PBEsol ΔSCF on r²SCAN+rVV10 geometries run on clean (0001) face of Al2O3 in the alpha phase, surface Al atom (bonded to 3 O, and to O of the adsorbate; 0.5 Å above the adsorbate-free surface's top heavy atom) beside intact adsorbed HCHO, adsorbed at a surface density of 0.73 × 10¹⁴ per cm² finished: Al 2p3/2 binding energy shift relative to the substrate peak = -0.08 eV